[r2SCAN] CdZn₃Se₃Te in R3m, no. 160: enthalpy of formation = -0.73 eV/atom
[PET-OMat-S (machine-learned potential)] MnGa2SbO8 in Cmmm, at 20 GPa: average volume per atom = 9.8 Å^3/atom
[PBEsol] AuTlI4 in C2/m, at 2 GPa: average volume per atom = 34.4 Å^3/atom
[r2SCAN] Mo₆NiGa in Pm-3, no. 200: average volume per atom = 14.8 Å^3/atom
[PBEsol] CdZn5Se4Te2 in P31m, -0.8% biaxial strain in the (0001) plane: hole eff. mass (directional harmonic avg.) = 0.223 m0, energy difference ΔE with respect to the unstrained lattice = 1.318 meV atom⁻¹, mean in-plane normal stress in the tension-positive convention = -0.932 GPa
[PBEsol] Ti₃TaNb₂GeSi₂ in Imm2, no. 44: calculated bandgap = 0.00 eV
[r2SCAN+rVV10] GeMnSe₄ in C2/m, no. 12: ⟨d⟩ from the Ge site to its 6 NNs = 2.547 Å
[PBEsol] ordered CdS₀.₅Te₀.₅ in R3m, no. 160, 12% unlike-species pairs, R3m ordering: relative energy taking the R3m atomic ordering with 25% unlike-species pairs as zero = -1.626 meV atom⁻¹